Calculated properties

Compound, Symmetry, Case, Method, Density of states within about 0.4 eV of the Fermi level [states/eV per atom]
MoNi₇, P6̄m2, "neutral Ni vacancy defect (site 3 of 3), simulation box of 24 atoms", HSE, 0.687
Bi3TeSe3, P21/m, "Pb substituting for Bi (next to 4 Se and 2 Te), 1 in 12", LDA, 0.294